Computed values

crystal & case & method & bond length d(Y-F) [angstrom] & shortest Y–O(aqua) bond length [angstrom] & longest Y–O(H2O) bond [angstrom] \\
\hline
[YF(H₂O)₇]2+ cation in aqueous media & dodecahedral, singlet & B3LYP-D4/C-PCM with no outer waters & 2.106 & 2.406 & 2.467 \\